amorphous In-Zn oxide (In:Zn = 1:2), O atom (bonded to 1 In and 3 Zn; 3.67 Å from the defect) at an O vacancy holding one H (charge +1; as H on metal; the missing O was bonded to 1 In and 3 Zn; nearest metals Zn at 1.9 Å, Zn at 1.9 Å, In at 2.4 Å, Zn at 2.8 Å and In at 3.0 Å); HSE06 on r2SCAN geometries (remark: such values missed their lab check; a learned potential made the glass; includes a lasting rearrangement of the glass); quadrupole coupling C_Q of ¹⁷O 2.28 MHz